Calculated properties

Task: estimate the r2SCAN-D4/SMD//B3LYP-D4 result for aqueous H2O2/NH3 oxidation of the Si-H bond, with Si(SiH3)F2-H as a cluster model of silicon (3 additional explicit water molecules, 1 M preassociated etchant, stepwise oxidation) (remark: this method missed its lab check).
Answer: Gibbs energy barrier at 25 °C (largest rise from the reactants or any minimum reached first, even off the path) 46.3 kJ/mol and log10 of the Eyring rate per bond in s⁻¹ (25 °C, 1 mol/L of preassociated etchant) 4.7

Q: What does ωB97X-D3(BJ) give for the gas-phase ligand exchange WOF4 + Al(CH3)2Cl → WOClF3 + Al(CH3)2F?
A: The W-Cl distance (new bond in the first product) is 2.27 Å, the W-Cl Mayer bond order (new bond in the first product) is 1.13, the Hirshfeld charge on the W in the first product is 0.92 e, the Al-F distance (new bond in the second product) is 1.67 Å, the Al-F Mayer bond order (new bond in the second product) is 1.06 and the Hirshfeld charge on the Al in the second product is 0.65 e.

Task: estimate the HSE06 on r2SCAN geometries result for an O atom (bonded to 1 Ga and 3 Zn; 3.81 Å from the defect) at interstitial H (charge -1; as a hydroxyl; nearest metals Ga at 2.5 Å, Zn at 2.6 Å, Zn at 2.8 Å, Zn at 2.8 Å and Ga at 3.1 Å) in amorphous Ga-Zn oxide (Ga:Zn = 1:1) (remark: such values missed their lab check; a learned potential made the glass; metals trap two of the electrons; includes a lasting rearrangement of the glass).
Answer: quadrupole coupling C_Q of ¹⁷O 1.42 MHz

Q: What does r2SCAN+rVV10 on rescaled rev-vdW-DF2 geometries give for a layer of atomic H on the ferromagnetic Ni(111) surface (H at a coverage of 14.7 × 10¹⁸ atoms m⁻²) (remark: the same calculation in rev-vdW-DF2 missed its lab check on pure metals)?
A: The mean adsorption energy per H atom (H taken from gaseous ½ H2, negative if exothermic) is -0.61 eV.

Q: What does HISS give for the N_O-V_O complex in alpha-Al2O3 [R-3c] (spin state with total moment 1 μB for defect charge +2 and 0 μB for defect charge +1, metastable form of the defect at charge +1) (remark: such values missed their lab check)?
A: The vertical emission energy if radiative (electron capture at charge +2) is 5.07 eV, the vertical photoionization energy (electron release from charge +1) is 8.42 eV, the vertical emission energy if radiative (hole capture at charge +1) is 1.02 eV and the vertical photoionization energy (hole release from charge +2) is 4.38 eV.

Task: estimate the ωB97X-D3(BJ) result for gaseous BCl2(NC4H8)⁺ (doublet, cation of: dichloro(pyrrolidino)borane).
Answer: zero-point energy 3.428 eV

Q: What does r2SCAN on HSE06 geometries give for a V_B center in h-BN (at the measured lattice, charge 0, spin 1/2, about C2v symmetry, nucleus: N with 2 B at 1.40 to 1.41 Å, with the most spin, mean of 2 alike) (remark: may be spin-contaminated; in a test radical the isotropic part was over 25% off the all-electron value)?
A: The isotropic ¹⁴N hyperfine coupling a is 90.7 MHz and the axial ¹⁴N hyperfine coupling b (A∥ = a + 2b) is 38.8 MHz.

Q: What does LAK on r2SCAN geometries give for Zr-doped α-Ga2O3 (R-3c) with 3.12% of the Ga sites substituted (1.3×10²¹ cm⁻³) (periodically repeated neutral dopants, lattice constants fixed at the undoped r2SCAN values, no SOC) (remark: the same calculation in HSE06 missed its lab check)?
A: The optical effective mass (undoped host with as many electrons in rigid bands) is 0.438 m_e and the unscreened plasma energy (undoped host with as many electrons in rigid bands) is 2.02 eV.

Task: estimate the r2SCAN on r2SCAN+rVV10 geometries result for an F atom (bonded to Ga of the surface) of reacted ClF3 (split into Cl (on As and In), F (on Ga), F (on In) and F (on Ga and In)) on bare In0.5Ga0.5As(110) (coverage 0.69 per nm²) (remark: the alloy is an ordered stand-in; other products may be lower).
Answer: Bader charge of F (ground state) -0.75 e, Bader charge of F (with the core hole, counting its charge) 0.00 e and adsorbate's gain of Bader electrons with the core hole (which overstates the charge transfer) 0.26

Task: estimate the RPBE//r2SCAN+rVV10 result for the reaction 1/2 Br2(g) → Br(surface) on initially unpassivated ruthenium (10-10) surface with bromine adsorbed to an areal density of 6.5 atoms/nm² (0.92 nm^2 surface supercell) (remark: r2SCAN+rVV10 missed its lab check; r2SCAN+rVV10's magnetism here may be an artefact).
Answer: mean reaction energy (from zero up to this coverage) -1.74 eV and mean reaction energy (from 4.4 per nm² up to this coverage) -1.08 eV

Task: estimate the LAK on r2SCAN geometries result for a Ga atom (bonded to 4 O; 2.65 Å from the defect) at an O vacancy holding one H (charge -1; as H on metal; the missing O was bonded to 1 In, 2 Ga and 1 Zn; nearest metals Ga at 1.8 Å, Ga at 2.2 Å, In at 2.5 Å, Ga at 3.0 Å and Zn at 3.2 Å) in a-InGaZnO (In:Ga:Zn = 3:2:1) (remark: such values missed their lab check; a learned potential made the glass; it may ionize in a larger cell; metals trap two of the electrons, and in HSE06 such forms are almost never as stable as charge +1; includes a lasting rearrangement of the glass).
Answer: quadrupole coupling C_Q of ⁷¹Ga 8.5 MHz

Task: estimate the ωB97X-D3(BJ) result for the transition state of the gas-phase protolysis Ti(N(CH3)2)3Cp + N2H4 → Ti(N(CH3)2)3(NH2NH) + CpH (singlet reaction channel).
Answer: magnitude of the imaginary frequency 1473 cm-1 and total Hirshfeld charge on the first reactant's atoms -0.21 e

Task: estimate the TASK result for an O vacancy near the monoclinic-ZrO2(001)/amorphous-SiO2 interface (2.6 Å into monoclinic ZrO2 from interface 2, site bonded to 4 Zr) (remark: one site in one model; the same calculation in HSE06 missed its lab check).
Answer: transition level above valence band of monoclinic ZrO2 (+2/+1) 3.67 eV and transition level above valence band of monoclinic ZrO2 (+1/0) 3.76 eV

Task: estimate the r2SCAN result for an O atom (bonded to 3 Ga; 3.55 Å from the defect) at interstitial H (charge -1; as a hydroxyl; nearest metals Ga at 2.4 Å, In at 2.7 Å, Ga at 2.8 Å, Ga at 3.1 Å and Ga at 3.2 Å) in amorphous indium gallium oxide with an atomic In:Ga ratio of 1:2 (remark: not checked against measurements; a learned potential made the glass; metals trap two of the electrons, and in HSE06 such forms are almost never as stable as charge +1; includes a lasting rearrangement of the glass; without the cell's charged background, about 0.2 eV higher per unit of positive charge; with the core hole its sign may differ).
Answer: initial-state O 1s binding-energy shift (relative to its element's mean in the defect-free film) 0.09 eV and initial-state O 1s binding-energy shift (relative to the same atom without the defect) -0.13 eV

Q: What does r2SCAN+rVV10//rev-vdW-DF2 give for Cl transfer from adsorbed Si2Cl6 to the Mo/Si-terminated tetragonal MoSi2(110) surface to give SiCl2SiCl3* and Cl* (remark: not checked against measurements)?
A: The reaction energy (each species adsorbed separately) is -0.94 eV.

Task: estimate the optB88-vdW on rev-vdW-DF2 geometries result for an ordered monolayer of the thiol C12H10S (R-SH → RS* + ½ H2, R = biphenyl-4-yl) on clean Ta(110) (molecules packed at 4.35 per nm², 2 to a cell) (remark: not checked against measurements; noisy by about 0.05 eV).
Answer: work function of the uncoated surface 4.99 eV

Q: What does HSE06 give for an O vacancy with added OH near the interface of nitrided SiO2 on the polar faces of 4H-SiC (0.9 Å from interface 1 on the nitrided amorphous SiO2 side, Si face (0001) of 4H-SiC) (remark: one site in one model)?
A: The net spin moment (charge state 0) is 1 μB and the largest Hirshfeld spin of one atom, on Si (charge state 0) is 0.17 μB.

Q: What does DD-PBE0 on HSE06 geometries give for the Sc_Zr-Y_Zr complex in monoclinic ZrO2 [P21/c] (charge -1, spin 1/2, about C1 symmetry, nucleus: Zr with 7 O at 2.06 to 2.29 Å, 4.88 Å from the atom with the most spin) (remark: this charge is never the stable one)?
A: The quadrupole coupling eQVzz/h of ⁹¹Zr is -23.1 MHz and the net spin on the atom (in its Voronoi cell) is 0.001 electrons.

Task: estimate the DLPNO-CCSD(T)/CBS//B3LYP-D4 plus ωB97M-V/SMD solvation result for the aqueous reaction H2O2 + [Si(OH)3(OB(OH)3)]⁻ → Si(OH)3(OOH) + [B(OH)4]⁻ (solutes in molecular (undissociated) form, 1 M in pure water, implicit solvation only) (remark: checked against only a few measurements; continuum solvation is poor at so high a charge).
Answer: Gibbs energy of reaction at 25 °C 33.7 kJ/mol

Task: estimate the optB88-vdW//rev-vdW-DF2 result for the reaction 13 Al(CH3CH(CH2)CH3)3(g) + 2 IrF6(g) → Ir2Al9(s) + 4 AlF3(g) + 39 CH3C(CH2)CH3(g) + 39/2 H2(g) (remark: this method missed its lab check, putting depositions too far uphill).
Answer: electronic reaction energy -4.60 eV, reaction free energy with each gas at 1 bar (200 °C) -43.73 eV, reaction free energy with each gas at 1 bar (300 °C) -50.69 eV and reaction free energy with each gas at 1 bar (400 °C) -57.67 eV

Task: estimate the DD-r2SCAN result for the Al_In-Mo_In complex in bixbyite In2O3 [Ia-3] (ground-state structure at each charge state q) (remark: not checked against measurements).
Answer: lowest principal value of the elastic dipole (positive if it expands the crystal) (charge +3, Fermi level at the valence band top) -14.1 eV, middle principal value of the elastic dipole (positive if it expands the crystal) (charge +3, Fermi level at the valence band top) -10.3 eV and highest principal value of the elastic dipole (positive if it expands the crystal) (charge +3, Fermi level at the valence band top) -8.6 eV

Q: What does r2SCAN with semicore states give for an O atom (bonded to 3 Zn at 1.87 to 1.90 Å) in amorphous indium zinc oxide with an atomic In:Zn ratio of 1:3 (sample 6, generated by quenching, no defect introduced) (remark: such values missed their lab check; a learned potential made the glass)?
A: The quadrupole coupling C_Q of ¹⁷O is 4.19 MHz.

Q: What does r2SCAN give for Pt diffusion along the coincidence interface of Cu(111) with bcc Ta(110) (matched at 14:10 surface cells, rotated by 10.2°, Ta strained by 3.1% and -2.7%) (remark: this method missed its lab check; an idealized interface; may depend on the cell's width)?
A: The migration barrier of the pair of substitutional Pt and a vacancy on Cu sites (along [-101]) is 1.26 eV and the migration barrier of the pair of substitutional Pt and a vacancy on Cu sites (along [1-21]) is 1.26 eV.

Task: estimate the LAK on r2SCAN geometries result for an In atom (bonded to 5 O; 3.55 Å from the defect) at interstitial H (charge +1; as a hydroxyl; nearest metals Zn at 2.4 Å, In at 2.8 Å, In at 2.8 Å, In at 2.9 Å and In at 3.2 Å) in amorphous indium zinc oxide with an atomic In:Zn ratio of 2:1 (remark: such values missed their lab check, which had only other elements; a learned potential made the glass).
Answer: quadrupole coupling C_Q of ¹¹⁵In 110 MHz